MgIn3 in Pm-3m, cadmium incorporated on the magnesium sublattice (Cd_Mg), 1 of 8 replaced by PET-MAD-S 1.6 (machine-learned potential) → substitution energy E_sub 0.36 eV
Cd3GeS4 in R3m, gallium incorporated on the germanium sublattice (Ga_Ge), 1 of 4 replaced by GGA-PBE (remark: doubtful: it includes the strain energy of another functional's geometry) → substitution energy E_sub -0.19 eV
Ti2HfCN2 in P-3m1, molybdenum incorporated on the titanium sublattice (Mo_Ti), 1 of 8 replaced by MACE-MPA-0 (machine-learned potential) → substitution energy E_sub 2.01 eV
GaAlInP3 in P3m1, Hg substituting for Al, 1 in 4 by PBE+D3(BJ) (remark: doubtful: it includes the strain energy of another functional's geometry) → substitution energy E_sub 2.17 eV
HfZr3O8 in Amm2, Y substituting for Zr (site 1 of 2), 1 in 6 by LDA (remark: doubtful: it includes the strain energy of another functional's geometry) → substitution energy E_sub 2.13 eV
Ti8C5 in R-3m, oxygen incorporated on the carbon sublattice (O_C) (site 2 of 3), 1 of 20 replaced by AM05 (remark: doubtful: it includes the strain energy of another functional's geometry) → substitution energy E_sub -4.33 eV
In3AlO6 in R3, germanium incorporated on the indium sublattice (Ge_In) (site 1 of 3), 1 of 12 replaced by PET-OMat-S+D3(BJ) (machine-learned potential) → substitution energy E_sub 1.12 eV
VSe2, Sb substituting for V in a sheet, under +1.6% of biaxial strain in its plane, 1 in 12 by LDA (remark: not the ground state; doubtful: it includes the strain energy of another functional's geometry) → substitution energy E_sub 2.50 eV